DFT results

According to r2SCAN, OsTaP (space group Pnma) has a calculated band gap of 0.00 eV.

According to HSE06, WMn₅Te₈ (space group C2) has a calculated band gap of 0.00 eV.

According to HSE06, In2GaAl2P5 (space group I-4m2) has a calculated band gap of 2.20 eV.

According to DD-r2SCANH with spin-orbit coupling, petedunnite (ZnCaSi₂O₆) (space group C2/c) has a calculated band gap of 8.10 eV.